When PtTiF6 (C2/m) is calculated with r²SCAN+rVV10, the C46 is -18.5 GPa.
When Sc6PdPt5 (Cmmm) is calculated with r2SCAN, the C44 is 51.9 GPa, the C55 is 53.2 GPa and the C66 is 33.3 GPa.
When TiTa2NbB4 (Pmm2) is calculated with r2SCAN, the C44 is 230 GPa, the C55 is 207 GPa and the C66 is 270 GPa.
When čejkaite (tetrasodium uranyl tricarbonate) (Cc) is calculated with r2SCAN, the C44 is 11.2 GPa, the C55 is 13.6 GPa, the C66 is 32.8 GPa, the C15 is -3.6 GPa, the C25 is -3.9 GPa and the C35 is -6.2 GPa.
When AuGaS2 (Cc) is calculated with r2SCAN, the C44 is 21.0 GPa, the C55 is 35.6 GPa, the C66 is 23.6 GPa, the C15 is 12.9 GPa, the C25 is 5.4 GPa and the C35 is 7.0 GPa.
When Pd5In2Bi (I4/mmm) is calculated with r2SCAN, the C11 is 192 GPa, the C12 is 68.4 GPa, the C13 is 125 GPa, the C33 is 152 GPa, the C44 is 42.3 GPa and the C66 is 0.3 GPa.
We ran r²SCAN+U on β-CsCoO2 (remark: elastically unstable) and found that its C44 is 7.6 GPa, its C55 is -4.3 GPa and its C66 is 7.2 GPa.
When ordered Cd0.2Zn0.8Se (I-4m2) is calculated with r2SCAN, the C11 is 104 GPa, the C12 is 30.1 GPa, the C13 is 51.6 GPa, the C33 is 85.7 GPa, the C44 is 34.5 GPa and the C66 is 16.0 GPa.
When Sr3Cu4Si4 (Immm) is calculated with r2SCAN, the C44 is 45.0 GPa, the C55 is 42.4 GPa and the C66 is 39.0 GPa.
We ran r2SCAN on Sc2SbS (R-3m) and found that its C11 is 143 GPa, its C12 is 39.7 GPa, its C13 is 61.7 GPa, its C33 is 145 GPa, its C44 is 70.5 GPa and its C14 is 17.2 GPa.
We ran r2SCAN on Sr2IrCuIn4 (Amm2) and found that its C44 is 27.2 GPa, its C55 is 26.0 GPa and its C66 is 52.9 GPa.
We ran r2SCAN on TiMo3B4 (Amm2) and found that its C44 is 224 GPa, its C55 is 199 GPa and its C66 is 256 GPa.
When BaPt2ZnGa (I-4m2) is calculated with r2SCAN, the C11 is 124 GPa, the C12 is 59.2 GPa, the C13 is 79.9 GPa, the C33 is 120 GPa, the C44 is 32.6 GPa and the C66 is 11.7 GPa.
When LaAu2Zn5 (Immm) is calculated with r2SCAN, the C44 is 12.8 GPa, the C55 is 36.6 GPa and the C66 is 36.7 GPa.
When Ta3InC (Cmcm) is calculated with r2SCAN, the C44 is 68.4 GPa, the C55 is 55.4 GPa and the C66 is 121 GPa.
When SrGa4O7 (Pmn21) is calculated with r2SCAN, the C44 is 24.9 GPa, the C55 is 30.0 GPa and the C66 is 15.1 GPa.
We ran r2SCAN on spinel tricobalt tetraselenide and found that its C11 is 146 GPa, its C12 is 61.1 GPa and its C44 is 54.7 GPa.
We ran r2SCAN on TiCrRuAl (F-43m) and found that its C11 is 301 GPa, its C12 is 116 GPa and its C44 is 128 GPa.
We ran r2SCAN on PtAg5Au4 (P4/mmm) and found that its C11 is 199 GPa, its C12 is 95.0 GPa, its C13 is 119 GPa, its C33 is 161 GPa, its C44 is 41.0 GPa and its C66 is 16.3 GPa.
We ran r2SCAN on GaTiSbO6 (P42nm) and found that its C11 is 284 GPa, its C12 is 180 GPa, its C13 is 159 GPa, its C33 is 460 GPa, its C44 is 117 GPa and its C66 is 216 GPa.
When SrLaAgTe3 (Cmcm) is calculated with r²SCAN+rVV10 (remark: elastically unstable), the C44 is -1.7 GPa, the C55 is 21.1 GPa and the C66 is 27.6 GPa.
When triclinic tungstia is calculated with r2SCAN, the C11 is 135 GPa, the C12 is 30.8 GPa, the C13 is 18.2 GPa, the C22 is 76.5 GPa, the C23 is 30.5 GPa and the C33 is 94.1 GPa.
When YCuAl2 (Cmcm) is calculated with r2SCAN, the C11 is 114 GPa, the C12 is 86.1 GPa, the C13 is 50.2 GPa, the C22 is 125 GPa, the C23 is 62.2 GPa and the C33 is 179 GPa.
We ran r2SCAN on BaRu2Si2 (Fddd) and found that its C44 is 53.9 GPa, its C55 is 64.7 GPa and its C66 is 50.6 GPa.